First-principles data

[LAK on r²SCAN geometries] a-InGaZnO4 (cooling rate 3 K/ps), O atom (neighbours Zn at 1.84 Å (which has 4 O), Ga at 1.88 Å (5 O), In at 2.14 Å (6 O); 2.32 Å from the defect) at an O vacancy (charge 0; the missing O was bonded to 1 In, 1 Ga and 2 Zn; nearest metals Ga at 1.6 Å, Zn at 1.9 Å, Zn at 2.5 Å, In at 2.5 Å and Ga at 3.5 Å) (remark: such values missed their lab check; a learned potential made the glass): ¹⁷O quadrupolar coupling constant C_Q = -2.72 MHz, η (EFG) = 0.62